Formula, Symmetry, Case, Theory, ¹¹B isotropic HFCC [MHz], ¹¹B anisotropic hyperfine constant b (A∥ = a + 2b) [MHz], Boron-11 quadrupole coupling constant (QCC) [MHz], Spin density integrated over the atom's Voronoi cell [electrons]
BN, F-43m, "C on N's site, charge 0, spin 1/2, about C3v symmetry, nucleus: B with 4 N at 1.56 Å, 3.88 Å from the atom with the most spin, mean of 3 alike", DD-PBE0 on HSE06 geometries, 0.69, 0.90, -0.08, 0.004